Computed values

reaction of adsorbed cyclo[C(CCH)CHCH(O)CHCHCH] with adsorbed O to adsorbed cyclo[C(CC)CHCH(O)CHCHCH] and OH on Mo(111) by r²SCAN+rVV10//rev-vdW-DF2 (remark: not checked against measurements) => ΔE_rxn (species adsorbed separately) 0.00 eV